Computed values

We ran PBEsol on Sc3GaAlN5 (Cm) (on the lattice of In3GaAlN5) (remark: doubtful) and found that its harmonic mean of the directional hole effective masses is 0.720 m_e.
When ferroelectric NaNO$_2$ is calculated with MACE-MPA-0+D3(BJ) (machine-learned potential) (remark: without LO-TO splitting), the ω$_{max}$(Γ) is 1326 cm-1. In the lab, it shows a highest zone-centre phonon of 1320 cm⁻¹ (ferroelectric, 298 K, nu1 internal mode, A1; only TO frequencies listed).